- Ca2S4SeZn3 (I-4m2, No. 119): GGA-PBEsol formation energy per atom -1.16 eV per atom
- YHf2Al6 (P6/mmm): r²SCAN+SOC N(E) within ~0.2 eV of EF 0.314 states/eV per atom
- Mo3Nb (Fm-3m, No. 225): HSE elastic stiffness coefficient c44 88.08 GPa, Hill-averaged Poisson ratio 0.310, polycrystalline longitudinal sound velocity 6.474 km/s, S-wave velocity of the polycrystalline material 3.395 km/s, θD from the mean sound velocity 449.9 K
- Sc2N (P-3m1): r²SCAN density ρ 3.551 g/cc, mean NN distance 2.225 Å, length of lattice vector a 3.226 Å, cell length c 5.391 Å, average N-site bond length (6 nearest neighbors) 2.225 Å
- SnTaV2 (Cmcm, No. 63), -1.5% (001) biaxial strain: BLYP calculated energy gap 0.00 eV
- GeS2 (germanium disulphide) (I-42d, No. 122), +1.5% (001) biaxial strain: r²SCAN (remark: without LO-TO splitting) ω_max(Γ) 404 1/cm
- Pt3Ru (Pm-3m, No. 221): PET-OMat-S (machine-learned potential) formation energy per atom 0.07 eV per atom
- BaF2Sr (R-3m, No. 166): HSE elastic stiffness coefficient c44 17.62 GPa, Hill-averaged Poisson ratio 0.299, polycrystalline longitudinal sound velocity 3.833 km/s, S-wave velocity of the polycrystalline material 2.053 km/s, θD from the mean sound velocity 223.0 K